{"formula": "decomposition of chemisorbed or physisorbed Ti(CH3)Cl3 to surface-bound Ti(CH2)Cl3 and H on Si/Ti-terminated Ti5Si3(0001)", "xc": "harmonic transition-state theory on optB88-vdW//rev-vdW-DF2", "remark": "the same calculation in rev-vdW-DF2 missed its lab check on barriers; the program warned about an electronic state; it probably has a faster way to split", "log₁₀ of the forward rate constant k_f (s⁻¹) at 200 °C": 8.9, "log₁₀ of the forward rate constant k_f (s⁻¹) at 300 °C": 9.5, "log₁₀ of the forward rate constant k_f (s⁻¹) at 400 °C": 9.9, "common logarithm of the rate constant of the back reaction in s⁻¹ per site, at 300 °C and unit coverages": -1.8, "common logarithm of the reaction probability per molecule striking the surface from the gas at 300 °C": 0.0}
{"formula": "rutile (titanium(IV) oxide)", "case": "F substituting for O complexed with Al substituting for Ti, charge -1, spin 1/2, about C1 symmetry, nucleus: Ti with 6 O at 1.92 to 2.00 Å, 3.57 Å from the atom with the most spin, mean of 2 alike", "xc": "PBEsol on HSE06 geometries", "remark": "hardly checked against measurements for such a metal; the orbital term is left out, and may be large", "dipolar hyperfine constant T for ⁴⁷Ti (A∥ = a_iso + 2T) [MHz]": -0.35}
{"formula": "encounter complex in the gas-phase protolytic reaction of HfF4 with CH3SH yielding Hf(CH3S)F3 and HF", "case": "calculated as a singlet", "xc": "ωB97X-D3(BJ)", "d(H–F) for the bond formed by the reaction [Å]": 3.05, "H-F Mayer bond order (bond formed by the reaction)": 0.00}
{"formula": "LaF3(0001)", "case": "ligand transfer F* + AlCl(CH3)2 → CH3* + AlFCl(CH3), which hands CH3 to a top La atom (originally bonded to 9 F; already with 1 CH3 in place of as many F), 1.33 nm² cell", "xc": "ωB97M-V//r2SCAN+rVV10", "remark": "r2SCAN+rVV10 missed its lab check on barriers; a higher saddle may lie on the way; a lower path may exist; the ligand ends on another atom", "overall barrier including desorption (largest rise from any state to a later one) [eV]": 2.86}